Simulation summary

Compound	System	Method	Remark	Result
clean Ru(0001) surface	reaction MoO2Cl2 → MoO2Cl* + Cl* at a full inhibitor layer of ethanol (bound by EtOH → C2H5O* + ½ H2; 5.7 per nm²), less one molecule per cell,, 1.57 nm² of surface per supercell	optB88-vdW//r2SCAN+rVV10	not checked against measurements; the inhibitors move aside, over an unknown barrier	reaction energy from the separated reactants to the adsorbed products -2.63 eV
reaction Mo(EtCp)2* → Mo(cyclo[C(CH2CH2)CHCHCHCH])(EtCp)* + H* on Mo(110)	-	r2SCAN+rVV10//rev-vdW-DF2	this method puts whole depositions too far uphill	reaction energy relative to isolated adsorbed species, without coadsorbate interactions -0.55 eV